Simulation summary

| compound | symmetry | theory | result |
|---|---|---|---|
| C$_{10}$H$_{14}$O$_{3}$Se | P-1 | r2SCAN+rVV10 | mean Bader charge (C) 0.26 e; mean Bader charge (H) 0.05 e; mean Bader charge (O) -1.14 e; mean Bader charge (Se) 0.03 e |
| BaHgCr$_{2}$O$_{8}$ | R-3 | DFT-r2SCAN | formation energy -1.93 eV per atom |